Simulation summary

Pd5Te (space group C2/m) / r2SCAN / Bader volume averaged over Pd sites 16.0 Å^3 / Bader volume averaged over Te sites 17.5 Å^3
Sr2Ir3AuGe4 (space group P-4m2) / r2SCAN / Bader volume averaged over Sr sites 17.2 Å^3 / Bader volume averaged over Ir sites 24.1 Å^3 / Bader volume averaged over Au sites 22.2 Å^3 / Bader volume averaged over Ge sites 16.3 Å^3
Y4NbN5 (space group I4) / r2SCAN / Bader volume averaged over Y sites 12.8 Å^3 / Bader volume averaged over Nb sites 12.3 Å^3 / Bader volume averaged over N sites 14.6 Å^3
KNaPbCl6 (space group P-31c) / r2SCAN+rVV10 / Bader volume averaged over K sites 21.7 Å^3 / Bader volume averaged over Na sites 9.1 Å^3 / Bader volume averaged over Pb sites 16.4 Å^3 / Bader volume averaged over Cl sites 35.6 Å^3
ZnInON (space group Pca21) / r2SCAN / Bader volume averaged over Zn sites 11.1 Å^3 / Bader volume averaged over In sites 14.9 Å^3 / Bader volume averaged over O sites 13.8 Å^3 / Bader volume averaged over N sites 14.9 Å^3
C15H19NO2S (space group P-1) / r2SCAN+rVV10 / Bader volume averaged over C sites 9.3 Å^3 / Bader volume averaged over H sites 6.3 Å^3 / Bader volume averaged over O sites 18.9 Å^3 / Bader volume averaged over N sites 11.2 Å^3 / Bader volume averaged over S sites 7.1 Å^3
Sr2Sn3Bi3 (space group P-62m) / r2SCAN+rVV10 / Bader volume averaged over Sr sites 21.1 Å^3 / Bader volume averaged over Sn sites 30.1 Å^3 / Bader volume averaged over Bi sites 42.5 Å^3
Bi2CuSnS5 (space group Cmc21) / r2SCAN / Bader volume averaged over Bi sites 23.5 Å^3 / Bader volume averaged over Cu sites 13.6 Å^3 / Bader volume averaged over Sn sites 18.5 Å^3 / Bader volume averaged over S sites 25.7 Å^3